[LAK on r2SCAN geometries] low-density amorphous structure of InGaZnO4 at 5.53 grams per cubic centimetre, O atom (bonded to 1 In, 1 Ga and 2 Zn at 1.95 to 2.14 Å), melt-quench model no. 7, without defects (remark: such values missed their lab check; a learned potential made the glass): nuclear quadrupole coupling constant C_Q of ¹⁷O = 1.85 MHz
[HSE06 on r2SCAN geometries] a-In–Ga–Zn–O with cation ratio In:Ga:Zn = 2:1:2, O atom (bonded to 2 In, 1 Ga and 1 Zn; 2.11 Å from the defect) at interstitial H (charge -1; as a hydroxyl; nearest metals Ga at 2.3 Å, In at 2.4 Å, Zn at 2.7 Å, In at 2.7 Å and Zn at 2.8 Å) (remark: such values missed their lab check; a learned potential made the glass; it may ionize in a larger cell; metals trap two of the electrons, and in HSE06 such forms are almost never as stable as charge +1): nuclear quadrupole coupling constant C_Q of ¹⁷O = -3.21 MHz
[HSE06 on r2SCAN geometries] indium gallium oxide (amorphous, 1 In per 1 Ga), O atom (bonded to 2 In and 1 Ga; 3.15 Å from the defect) at an O vacancy holding two H (charge 0; as two H on metals; the missing O was bonded to 2 In and 1 Ga; nearest metals Ga at 1.9 Å, In at 2.1 Å, In at 2.2 Å, Ga at 3.6 Å and In at 3.7 Å) (remark: such values missed their lab check; a learned potential made the glass): nuclear quadrupole coupling constant C_Q of ¹⁷O = 5.30 MHz
[LAK on r2SCAN geometries] indium zinc oxide (amorphous, 5 In per 1 Zn), O atom (neighbours In at 2.08 Å (which has 5 O), In at 2.12 Å (5 O), In at 2.24 Å (6 O), In at 2.27 Å (6 O); 3.43 Å from the defect) at an O vacancy (charge +2; the missing O was bonded to 4 In; nearest metals In at 2.3 Å, In at 2.5 Å, In at 2.6 Å, In at 2.7 Å and Zn at 3.2 Å) (remark: such values missed their lab check; a learned potential made the glass): nuclear quadrupole coupling constant C_Q of ¹⁷O = 3.62 MHz, quadrupole asymmetry parameter η = 0.78
[LAK on r2SCAN geometries] indium zinc oxide (amorphous, 1 In per 3 Zn), O atom (bonded to 1 In and 3 Zn; to 2 In and 2 Zn without the defect; 3.49 Å from the defect) at interstitial H (charge +1; as a hydroxyl; nearest metals Zn at 2.3 Å, In at 2.5 Å, Zn at 2.7 Å, Zn at 2.7 Å and Zn at 2.8 Å) (remark: such values missed their lab check; a learned potential made the glass; includes a lasting rearrangement of the glass): nuclear quadrupole coupling constant C_Q of ¹⁷O = 3.28 MHz
[HSE06 on r2SCAN geometries] a-In–Ga–Zn–O with cation ratio In:Ga:Zn = 3:1:1, O atom (bonded to 3 In; 3.70 Å from the defect) at an O vacancy (charge 0; the missing O was bonded to 3 In; nearest metals In at 1.7 Å, In at 2.0 Å, In at 2.6 Å, Zn at 3.3 Å and In at 3.6 Å) (remark: such values missed their lab check; a learned potential made the glass): nuclear quadrupole coupling constant C_Q of ¹⁷O = 4.88 MHz
[r2SCAN with semicore states] a-In–Ga–Zn–O with cation ratio In:Ga:Zn = 1:3:6, O atom (bonded to 1 In, 1 Ga and 2 Zn at 1.84 to 2.34 Å), melt-quench model no. 1, without defects (remark: such values missed their lab check; a learned potential made the glass): nuclear quadrupole coupling constant C_Q of ¹⁷O = -3.42 MHz
[r²SCAN] indium zinc oxide (amorphous, 1 In per 5 Zn), O atom (neighbours In at 2.10 Å (which has 5 O), Zn at 2.12 Å (4 O), In at 2.15 Å (6 O), In at 2.18 Å (5 O); 2.73 Å from the defect) at interstitial H (charge -1; as H on metal; nearest metals Zn at 1.7 Å, Zn at 1.9 Å, In at 2.5 Å, Zn at 2.6 Å and Zn at 2.7 Å) (remark: such values missed their lab check; a learned potential made the glass; usually not the lowest form at this charge): nuclear quadrupole coupling constant C_Q of ¹⁷O = 1.90 MHz, quadrupole asymmetry parameter η = 0.04
[LAK on r2SCAN geometries] amorphous In-Ga-Zn oxide (In:Ga:Zn = 1:1:2), O atom (bonded to 1 In, 1 Ga and 2 Zn; to 1 In and 3 Zn without the defect; 2.66 Å from the defect) at interstitial H (charge -1; as H on metal; nearest metals Zn at 1.7 Å, Zn at 1.7 Å, Ga at 2.5 Å, Zn at 3.0 Å and Ga at 3.2 Å) (remark: such values missed their lab check; a learned potential made the glass; usually not the lowest form at this charge): nuclear quadrupole coupling constant C_Q of ¹⁷O = -2.78 MHz
[r²SCAN] amorphous Ga2O3, O atom (bonded to 3 Ga; 3.63 Å from the defect) at interstitial H (charge +1; as a hydroxyl; nearest metals Ga at 2.3 Å, Ga at 2.4 Å, Ga at 2.4 Å, Ga at 2.8 Å and Ga at 3.0 Å) (remark: such values missed their lab check; a learned potential made the glass): nuclear quadrupole coupling constant C_Q of ¹⁷O = -5.74 MHz, quadrupole asymmetry parameter η = 0.58
[LAK on r2SCAN geometries] a-In–Ga–Zn–O with cation ratio In:Ga:Zn = 1:3:2, O atom (bonded to 2 Ga and 1 Zn; to 2 Ga without the defect; 3.32 Å from the defect) at an O vacancy (charge 0; the missing O was bonded to 1 In, 1 Ga and 1 Zn; nearest metals Zn at 1.5 Å, Ga at 1.6 Å, In at 2.5 Å, Ga at 3.1 Å and Ga at 3.1 Å) (remark: such values missed their lab check; a learned potential made the glass): nuclear quadrupole coupling constant C_Q of ¹⁷O = 4.62 MHz
[LAK on r2SCAN geometries] amorphous In2O3, O atom (bonded to 3 In at 2.08 to 2.20 Å) (the higher in coupling of 2 such), defect-free, quenched sample 1 (remark: such values missed their lab check; a learned potential made the glass): nuclear quadrupole coupling constant C_Q of ¹⁷O = 3.19 MHz
[r²SCAN] indium gallium oxide (amorphous, 1 In per 5 Ga), O atom (bonded to 2 In and 2 Ga at 1.96 to 2.24 Å), melt-quench model no. 2, without defects (remark: such values missed their lab check; a learned potential made the glass): nuclear quadrupole coupling constant C_Q of ¹⁷O = -3.06 MHz, quadrupole asymmetry parameter η = 0.64
[r²SCAN] indium gallium oxide (amorphous, 3 In per 1 Ga), O atom (bonded to 3 In and 1 Ga at 1.96 to 2.33 Å), melt-quench model no. 2, without defects (remark: such values missed their lab check; a learned potential made the glass): nuclear quadrupole coupling constant C_Q of ¹⁷O = 2.73 MHz, quadrupole asymmetry parameter η = 0.82
[HSE06 on r2SCAN geometries] a-In–Ga–Zn–O with cation ratio In:Ga:Zn = 4:2:3, O atom (bonded to 2 In and 2 Zn; 2.98 Å from the defect) at interstitial H (charge +1; as a hydroxyl; nearest metals Zn at 2.2 Å, Zn at 2.6 Å, In at 2.6 Å, In at 2.7 Å and In at 2.8 Å) (remark: such values missed their lab check; a learned potential made the glass; the sign means little, as η is near 1): nuclear quadrupole coupling constant C_Q of ¹⁷O = -1.95 MHz
[HSE06 on r2SCAN geometries] amorphous In-Ga-Zn oxide (In:Ga:Zn = 4:1:1), O atom (bonded to 2 In and 1 Ga; 1.80 Å from the defect) at an O vacancy holding one H (charge -1; as H on metal; the missing O was bonded to 2 In and 2 Ga; nearest metals Ga at 1.8 Å, Ga at 2.2 Å, In at 2.3 Å, In at 2.3 Å and Ga at 3.4 Å) (remark: such values missed their lab check; a learned potential made the glass; the structure isn't a minimum in HSE06; it may ionize in a larger cell; metals trap two of the electrons, and in HSE06 such forms are almost never as stable as charge +1): nuclear quadrupole coupling constant C_Q of ¹⁷O = 6.42 MHz
[LAK on r2SCAN geometries] amorphous In-Ga-Zn oxide (In:Ga:Zn = 3:1:2), O atom (bonded to 2 In, 1 Ga and 1 Zn; 3.48 Å from the defect) at an O vacancy (charge 0; the missing O was bonded to 1 In, 1 Ga and 2 Zn; nearest metals Ga at 1.8 Å, Zn at 1.9 Å, Zn at 2.4 Å, In at 2.5 Å and In at 3.4 Å) (remark: such values missed their lab check; a learned potential made the glass): nuclear quadrupole coupling constant C_Q of ¹⁷O = 3.95 MHz
[HSE06 on r2SCAN geometries] a-In–Ga–Zn–O with cation ratio In:Ga:Zn = 3:2:1, O atom (bonded to 2 In, 1 Ga and 1 Zn; 2.43 Å from the defect) at an O vacancy (charge 0; the missing O was bonded to 2 In and 2 Ga; nearest metals In at 1.9 Å, Ga at 2.2 Å, In at 2.3 Å, Ga at 2.4 Å and In at 2.9 Å) (remark: such values missed their lab check; a learned potential made the glass): nuclear quadrupole coupling constant C_Q of ¹⁷O = 3.15 MHz
[HSE06 on r2SCAN geometries] amorphous Ga-Zn oxide (Ga:Zn = 1:2), O atom (bonded to 4 Zn; 2.94 Å from the defect) at an O vacancy holding one H (charge +1; as H on metal; the missing O was bonded to 4 Zn; nearest metals Zn at 1.8 Å, Zn at 2.0 Å, Zn at 2.5 Å, Zn at 3.0 Å and Ga at 3.0 Å) (remark: such values missed their lab check; a learned potential made the glass): nuclear quadrupole coupling constant C_Q of ¹⁷O = 2.33 MHz
[r²SCAN] a-In–Ga–Zn–O with cation ratio In:Ga:Zn = 1:1:4, O atom (bonded to 2 In and 2 Zn; 3.45 Å from the defect) at interstitial H (charge +1; as a hydroxyl; nearest metals Ga at 2.4 Å, Zn at 2.6 Å, In at 2.6 Å, Ga at 3.1 Å and Ga at 3.5 Å) (remark: such values missed their lab check; a learned potential made the glass): nuclear quadrupole coupling constant C_Q of ¹⁷O = 2.78 MHz, quadrupole asymmetry parameter η = 0.56
[HSE06 on r2SCAN geometries] amorphous In-Ga-Zn oxide (In:Ga:Zn = 5:1:3), O atom (bonded to 1 Ga and 3 Zn; to 1 Ga and 2 Zn without the defect; 3.25 Å from the defect) at interstitial H (charge -1; as a hydroxyl; nearest metals Zn at 2.5 Å, Zn at 2.6 Å, Zn at 2.6 Å, In at 2.9 Å and In at 2.9 Å) (remark: such values missed their lab check; a learned potential made the glass; metals trap two of the electrons, and in HSE06 such forms are almost never as stable as charge +1; includes a lasting rearrangement of the glass): nuclear quadrupole coupling constant C_Q of ¹⁷O = 3.36 MHz
[r2SCAN with semicore states] indium zinc oxide (amorphous, 1 In per 1 Zn), O atom (bonded to 2 In and 3 Zn at 1.97 to 2.37 Å), melt-quench model no. 4, without defects (remark: such values missed their lab check; a learned potential made the glass): nuclear quadrupole coupling constant C_Q of ¹⁷O = -1.65 MHz